Simulation summary

A neutral Ba monovacancy in tetragonal Ba₂PtH₄ [I4/mmm, #139] was studied in r²SCAN+rVV10, where its change in total supercell magnetisation on introducing a vacancy equals 0.00 μ_B.
Within r2SCAN meta-GGA, a neutral Se vacancy in Li7BiSe2 [C2/m] is found to have a change in total supercell magnetisation on introducing a vacancy of 0.00 μ_B.
Within r2SCAN meta-GGA, a neutral Al monovacancy in orthorhombic W₂AlB₂ [Pmmn, #59] is found to have a change in total supercell magnetisation on introducing a vacancy of 0.00 μ_B.
Within r2SCAN meta-GGA, a neutral Zn monovacancy in tetragonal CuZn₂AlSe₄ [I-42m, #121] is found to have a change in total supercell magnetisation on introducing a vacancy of 1.45 μ_B.
A neutral Co monovacancy in orthorhombic Sc₃CoPt₂ [Cmmm, #65] was studied in r2SCAN meta-GGA, where its change in total supercell magnetisation on introducing a vacancy equals -2.44 μ_B.
A neutral Zr monovacancy in triclinic LiYZr₁₅O₃₀ [P1, #1] was studied in r2SCAN meta-GGA, where its change in total supercell magnetisation on introducing a vacancy equals 0.00 μ_B.
Within r²SCAN+U, a neutral O vacancy in FeAl8(AsO4)9 [C2] is found to have a change in total supercell magnetisation on introducing a vacancy of 0.00 μ_B.
Within r²SCAN+rVV10, a neutral Ba monovacancy in trigonal BaMg₂N₂ [P-3m1, #164] is found to have a change in total supercell magnetisation on introducing a vacancy of 0.00 μ_B.
Within r2SCAN meta-GGA, a neutral O vacancy in Ni8Ti7TaO24 [R3] is found to have a change in total supercell magnetisation on introducing a vacancy of 0.00 μ_B.
Within r2SCAN meta-GGA, a neutral O monovacancy in rhombohedral AgOsO₃ [R-3c, #167] is found to have a change in total supercell magnetisation on introducing a vacancy of 0.00 μ_B.
A neutral Zn monovacancy in hexagonal ThAgZn [P6₃/mmc, #194] was studied in r2SCAN meta-GGA, where its change in total supercell magnetisation on introducing a vacancy equals 0.00 μ_B.
A neutral O monovacancy in trigonal Si₅O(AsO₄)₆ [P-31c, #163] was studied in r2SCAN meta-GGA, where its change in total supercell magnetisation on introducing a vacancy equals 0.00 μ_B.